* TiRu(110) (Pm-3m) on top of CdS(110) (F-43m): r²SCAN+rVV10 (remark: this method failed a lab check: work of separation) interfacial work of separation 2.21 J/m2
* Sn(110) (I41/amd) on top of CaMg2As2(10-11) (P-3m1): r²SCAN+rVV10 (remark: this method failed a lab check: work of separation) interfacial work of separation 0.626 J/m2
* MgTiO3(01-12) (R-3) on top of HfSe3(001) (P21/m): r²SCAN+rVV10 interfacial work of separation 0.376 J/m2, shortest nearest-neighbor distance across the interface 3.03 Å, interfacial dipole 0.383 eV
* Ag(100) (Fm-3m) on top of ZrGe2(010) (Cmcm), coincidence cell 2: r²SCAN+rVV10 interfacial work of separation 2.16 J/m2, shortest nearest-neighbor distance across the interface 2.56 Å, work function of Ag minus that of ZrGe2 -0.0269 eV
* Mo2C(010) (Pbcn) on top of V(110) (Im-3m): r²SCAN+rVV10 interfacial work of separation 5.41 J/m2, shortest nearest-neighbor distance across the interface 2.07 Å, work function of Mo2C minus that of V -0.609 eV
* bilayer MgTl2Se4: r²SCAN+rVV10 (remark: this method failed a lab check: work of separation) work of adhesion 0.275 J/m2
* ThOS(001) (P4/nmm) on top of InP(110) (F-43m): r²SCAN+rVV10 interfacial work of separation 0.827 J/m2, shortest nearest-neighbor distance across the interface 2.60 Å, interfacial dipole -0.0702 eV
* CoPt(001) (P4/mmm) on top of MnF2(100) (P42/mnm): r²SCAN+rVV10 (remark: this method failed a lab check: work of separation) interfacial work of separation 1.18 J/m2
* Fm-3m NaH(100) on Fd-3m Si(100): r²SCAN+rVV10 interfacial work of separation 0.687 J/m2, shortest nearest-neighbor distance across the interface 1.54 Å, interfacial dipole -1.71 eV
* Fm-3m Rh(111) on Pm-3m HfIr3(111): r²SCAN+rVV10 interfacial work of separation 5.63 J/m2, shortest nearest-neighbor distance across the interface 2.65 Å, work function of Rh minus that of HfIr3 0.209 eV
* MgB9N(0001) (R-3m) on top of IrF3(01-12) (R-3c): r²SCAN+rVV10 interfacial work of separation 2.29 J/m2, shortest nearest-neighbor distance across the interface 1.64 Å, interfacial dipole -3.00 eV
* WTe2(001) (Pmn21) on top of AlN(11-20) (P63mc), coincidence cell 3: r²SCAN+rVV10 (remark: this method failed a lab check: work of separation) interfacial work of separation 0.346 J/m2
* CsCuO(110) (Cmcm) on top of BaHCl(001) (P4/nmm), coincidence cell 2: r²SCAN+rVV10 interfacial work of separation 0.140 J/m2, shortest nearest-neighbor distance across the interface 3.47 Å, interfacial dipole -0.383 eV
* Zr3Si(100) (P42/n) on top of CuAu3(100) (Pm-3m): r²SCAN+rVV10 interfacial work of separation 3.86 J/m2, shortest nearest-neighbor distance across the interface 2.44 Å, work function of Zr3Si minus that of CuAu3 -1.56 eV
* Fm-3m Ag(110) on Pnma BaCu2S2(101): r²SCAN+rVV10 (remark: this method failed a lab check: work of separation) interfacial work of separation 1.25 J/m2
* LaAlO3(110) (Pm-3m) on top of Bi2In4S9(101) (P21/m), coincidence cell 3: r²SCAN+rVV10 interfacial work of separation 0.497 J/m2, shortest nearest-neighbor distance across the interface 2.39 Å, interfacial dipole 0.445 eV
* KMgF3(110) (Pm-3m) on top of Ga2O3(100) (C2/m): r²SCAN+rVV10 interfacial work of separation 0.664 J/m2, shortest nearest-neighbor distance across the interface 1.99 Å, interfacial dipole -1.29 eV
* P21/c La2Si2O7(011) on F-43m SiGe(110): r²SCAN+rVV10 interfacial work of separation 0.773 J/m2, shortest nearest-neighbor distance across the interface 1.70 Å, interfacial dipole -2.27 eV
* NaI(100) (Fm-3m) on top of Ca4Sb2O(001) (I4/mmm): r²SCAN+rVV10 interfacial work of separation 0.668 J/m2, shortest nearest-neighbor distance across the interface 3.14 Å, interfacial dipole -0.113 eV
* K2SO4(100) (Pnma) on top of GaAs(110) (F-43m): r²SCAN+rVV10 interfacial work of separation 0.333 J/m2, shortest nearest-neighbor distance across the interface 2.01 Å, interfacial dipole -1.99 eV
* Ba2ZnN2(110) (I4/mmm) on top of WSe2(0001) (P63/mmc): r²SCAN+rVV10 interfacial work of separation 0.500 J/m2, shortest nearest-neighbor distance across the interface 3.48 Å, interfacial dipole -1.18 eV
* YMg(100) (Pm-3m) on top of TiN(100) (Fm-3m): r²SCAN+rVV10 interfacial work of separation 1.79 J/m2, shortest nearest-neighbor distance across the interface 2.36 Å, work function of YMg minus that of TiN 0.217 eV
* RbTbS2(10-14) (R-3m) on top of CaPdF6(01-12) (R-3): r²SCAN+rVV10 interfacial work of separation 1.41 J/m2, shortest nearest-neighbor distance across the interface 2.11 Å, interfacial dipole -1.86 eV
* P6/mmm LaZn5(10-10) on R-3m NaErS2(10-14): r²SCAN+rVV10 (remark: this method failed a lab check: work of separation) interfacial work of separation 1.04 J/m2
* TaB2(10-11) (P6/mmm) on top of Co(0001) (P63/mmc): r²SCAN+rVV10 interfacial work of separation 4.18 J/m2, shortest nearest-neighbor distance across the interface 2.07 Å, work function of TaB2 minus that of Co -0.569 eV
* Fm-3m Pt(111) on F-43m SiC(110), fit 2: r²SCAN+rVV10 (remark: this method failed a lab check: work of separation) interfacial work of separation 4.01 J/m2
* ZnPdF6(12-32) (R-3) on top of In2Ge2O7(010) (C2/m): r²SCAN+rVV10 interfacial work of separation 1.21 J/m2, shortest nearest-neighbor distance across the interface 1.88 Å, interfacial dipole 1.13 eV
* ZrSi2(010) (Cmcm) on top of CdSe(11-20) (P63mc): r²SCAN+rVV10 (remark: this method failed a lab check: work of separation) interfacial work of separation 1.58 J/m2
* Cr(110)–W-terminated WC(0001) interface: r²SCAN+rVV10 interfacial work of separation 4.89 J/m2, work of adhesion (capped at twice the metal surface energy) 4.89 J/m2, equilibrium wetting angle θeq 55.8 degrees, interface distance d_int 2.32 Å
* SrTiO3(100) (Pm-3m) on top of Cu2CdSnTe4(001) (I-42m): r²SCAN+rVV10 interfacial work of separation 0.614 J/m2, shortest nearest-neighbor distance across the interface 1.92 Å, interfacial dipole -1.90 eV
* Sb(0001) (R-3m) on top of TbHg(110) (Pm-3m): r²SCAN+rVV10 interfacial work of separation 1.18 J/m2, shortest nearest-neighbor distance across the interface 2.84 Å, work function of Sb minus that of TbHg 0.372 eV
* TbZn(110) (Pm-3m) on top of Pd2Si(10-10) (P-62m): r²SCAN+rVV10 interfacial work of separation 3.21 J/m2, shortest nearest-neighbor distance across the interface 2.51 Å, work function of TbZn minus that of Pd2Si -1.09 eV